First-principles data

LAK run on rutile vanadium dioxide finished: mean density of states in a window of roughly ±0.4 eV centred on E_F = 0.430 states/eV per atom, spin polarisation near the Fermi level = 99.85 %, maximum local spin moment = 1.126 μ_B
DFT-HSE06 run on Zr2Ag3 in P4/nmm, (100) surface, 5.2 Å film finished: calculated band gap E_g = 0.00 eV
DFT (LDA) run on CoCl3 (cobalt(III) chloride) in No. 148, two-dimensional crystal, thickness 1 layer (remark: doubtful: it includes the strain energy of another functional's geometry) finished: formation energy per atom = -0.86 eV atom⁻¹
DFT-HSE06 run on Pb5S2SeTe2 in No. 12, (010)-oriented surface, 4.4-Å-thick slab finished: valence band maximum below the vacuum level = 5.00 eV